Simulation summary

1. RbEu(SO4)2 (C2/c), 151Eu Mössbauer spectrum: r²SCAN Eu IS vs. EuF$_3$ 0.1 mm/s
2. KEu(SO$_4$)F (P$\bar{1}$, #2), 151Eu Mössbauer spectrum: r²SCAN Eu IS vs. EuF$_3$ -14.7 mm/s, Eu Mössbauer quadrupole coupling constant e²qQ -13.07 mm/s, V$_{zz}$(Eu) -10.4 ×10²¹ V/m², EFG asymmetry parameter η at the Eu site 0.57